Within PBE0-D3(BJ)//ωB97X-D3(BJ), the silylation channel of the gas-phase SiH3I + SiH4 reaction leading to Si2H6 + HI (remark: not checked against measurements) is found to have an enthalpy of the singlet transition state relative to the separated reactants at 298 K of 189.4 kJ/mol.

Within ωB97M-V//PBE0-D3(BJ), the gas-phase reaction Zr(nBu)(NMe2)3 → ZrH(NMe2)3 + C4H8 (C4H8: 1-butene) (remark: not checked against measurements) is found to have an enthalpy of activation at 298 K (one step) of 125.1 kJ/mol, a single-step Gibbs free energy barrier at 298 K and 1 bar of 129 kJ/mol, a single-step Gibbs free energy barrier at 500 K and 1 bar of 131 kJ/mol and a single-step Gibbs free energy barrier at 700 K and 1 bar of 133 kJ/mol.

Within ωB97M-V//PBE0-D3(BJ), the gas-phase reaction Ir(MeCp)(C2H4)2 + NH3 → Ir(NH2)(C2H4)2 + MeCpH (remark: not checked against measurements; the saddle lies below the separated products; the barrier from the reactants' complex may be much higher) is found to have a Δ‡H (one step, 298 K, from separated reactants) of 166.9 kJ/mol, a Gibbs free energy of activation at 298 K and 1 bar (one step, relative to separated reactants) of 217 kJ/mol, a Gibbs free energy of activation at 500 K and 1 bar (one step, relative to separated reactants) of 251 kJ/mol and a Gibbs free energy of activation at 700 K and 1 bar (one step, relative to separated reactants) of 284 kJ/mol.

Within ωB97M-V//ωB97X-D3(BJ), the gas-phase abstraction Ru(C2H5)Cp(CO)2 + CH3 → Ru(CH3CH)Cp(CO)2 + CH4 (remark: this method missed its lab check on activation energies) is found to have a ΔH‡ (298 K, doublet path, vs. separated reactants) of 35.8 kJ/mol.

Within ωB97M(2)//PBE0-D3(BJ), the gas-phase reaction TaMe5 + NH3 → TaMe4(NH2) + CH4 (remark: not checked against measurements; the barrier from the reactants' complex may be much higher) is found to have a Δ‡H (one step, 298 K, from separated reactants) of 32.8 kJ/mol.

Within PW6B95-D3(BJ)//ωB97X-D3(BJ), the silylation channel of the gas-phase ZnCl2 + SiH4 reaction leading to Zn(SiH3)Cl + HCl (remark: not checked against measurements) is found to have an enthalpy of the singlet transition state relative to the separated reactants at 298 K of 147.5 kJ/mol.

the gas-phase reaction Sn(nPr)Cl3 → SnHCl3 + propene was studied in CCSD(T)//PBE0-D3(BJ) (remark: not checked against measurements), where its enthalpy of activation at 298 K (one step) equals 293.7 kJ/mol.

the gas-phase reaction SiI3OC(CH3)(CHC(CH3)(O)) → CH3C(O)CHCCH2 + SiI3OH was studied in PBE0-D3(BJ) (remark: the same calculation in ωB97M-V missed its lab check on main-group barriers), where its activation enthalpy at 298 K (one step) equals 308.5 kJ/mol and its activation entropy of an individual reaction step at 298 K and 1 bar equals 28 J/(mol K).

the gas-phase reaction SiI3OC(CH3)(CHC(CH3)(O)) → CH3CCC(CH3)O + SiI3OH was studied in RPBE//PBE0-D3(BJ) (remark: the same calculation in ωB97M-V missed its lab check on main-group barriers), where its activation enthalpy at 298 K (one step) equals 251.8 kJ/mol.

the gas-phase reaction Al(acac)3 + NH3 → Al(NH2)(acac)2 + Hacac (acac: acetylacetonato) was studied in ωB97M(2)//ωB97M-V (remark: not checked against measurements; the barrier from the reactants' complex may be much higher), where its Δ‡H (one step, 298 K, from separated reactants) equals 134.2 kJ/mol.

Within rev-vdW-DF2//PBE0-D3(BJ), the gas-phase reaction vtms → Si(CH2)(CH3)2 + C2H4 (vtms: vinyltrimethylsilane, SiC5H12) (remark: the same calculation in ωB97M-V missed its lab check on main-group barriers) is found to have an activation enthalpy at 298 K (one step) of 321.0 kJ/mol.

Within PBE0-D3(BJ)//ωB97X-D3(BJ), the gas-phase ligand-exchange reaction CuCl + SiH2I2 → CuI + SiH2ClI (remark: not checked against measurements) is found to have an enthalpy of the singlet transition state relative to the separated reactants at 298 K of -49.3 kJ/mol.